Calculated properties

Formula, Space group, Case, Method, Remark, Nuclear quadrupole coupling constant of ⁴⁵Sc [MHz]
HfO2, Pca21, "(Sc_Hf + Ta_Hf) complex, charge -1, spin 1/2, about C1 symmetry, nucleus: Sc with 7 O at 2.12 to 2.34 Å, part of the defect, 3.67 Å from the atom with the most spin", r2SCAN on HSE06 geometries, not checked against measurements; the electron may be partly the host's own, 11.1